Calculated properties

[GGA-PBEsol] TaCo₆Ti₅ in Cmmm: DOS within ~0.4 eV of E_F = 1.223 states/eV per atom, spin polarization P close to the Fermi level = 6.43 %, largest atomic spin magnetic moment = 0.717 μB
[r²SCAN] Heusler GdAg₂In: DOS within ~0.4 eV of E_F = 0.361 states/eV per atom, spin polarization P close to the Fermi level = -17.47 %, largest atomic spin magnetic moment = 6.862 μB
[HSE06] Pt₆Cu₈SnPb in P1̄, under biaxial strain of -1.5% in the (001) plane: DOS within ~0.4 eV of E_F = 0.232 states/eV per atom
[LDA] VSn4 in I-42m, +2% uniaxial strain along [100]: DOS within ~0.4 eV of E_F = 0.660 states/eV per atom, largest atomic spin magnetic moment = 1.193 μB